Simulation summary

* Ta3V2Ir5Ge5 (space group I-4m2): r²SCAN volume per atom 17.2 Å³/atom
* Mg2Cd2BiSb7 (space group P1), temperature: 300: Boltzmann equation in PET-MAD, on a structure that the potential relaxed and DFT didn't relative coherence contribution to the lattice thermal conductivity at room temperature (BTE, machine-learned potential) 4.39 %, 4-phonon scattering normalised by total scattering for heat-transporting modes at room temperature (phonon Boltzmann equation, MLFF) 13.6 %, phonon mean free path at 50% cumulative lattice thermal conductivity at room temperature (BTE, machine-learning potential) 63.9 nm, lattice thermal conductivity κa at room temperature (Boltzmann transport, ML potential) 1.44 W/m-K, BTE-calculated LTC along the b axis at room temperature using a machine-learning force field (MLFF) 1.79 W/m-K, c-axis lattice thermal conductivity at room temperature from the Boltzmann transport equation with a machine-learned potential 1.69 W/m-K
* B2 MnNi (space group Pm-3m): r²SCAN formation energy -0.29 eV per atom
* SrPo2O2(BO3)2 (space group R-3m): r2SCAN+rVV10 theoretical density 6.95 g/cm^3, energy above the convex hull of competing phases 117 meV/atom, cohesive energy (E_coh) 5.23 eV per atom
* Mg12GaP3N4 (space group P4/mmm): r²SCAN shear modulus 70 GPa, Young's modulus 168 GPa
* Sc6Fe16Ga7 (space group Fm-3m): a learned potential, quasi-harmonic to first order, on a structure that the potential relaxed and DFT didn't MLIP-predicted CLTE at room temperature, averaged over the three axes 10.7 ×10⁻⁶ K⁻¹, average coefficient of linear thermal expansion between 300 and 1000 K from a machine-learned interatomic potential 11.3 ×10⁻⁶ K⁻¹, Grüneisen γ (300 K, ML potential) 1.30, thermal pressure coefficient at room temperature from a machine-learning potential 3.46 MPa/K, αa(300 K) from a machine-learned interatomic potential 10.7 ×10⁻⁶ K⁻¹, linear thermal expansion coefficient along the b axis at room temperature from a machine-learned potential 10.7 ×10⁻⁶ K⁻¹
* Ca2AgCuO4 (space group Cmce): r²SCAN formation energy -1.88 eV per atom
* AgMnSe2 (space group P3m1): r²SCAN theoretical density 6.12 g/cm^3, energy above the convex hull of competing phases 36 meV/atom, cohesive energy (E_coh) 3.29 eV per atom, density of states at the Fermi energy 0.40 per eV per atom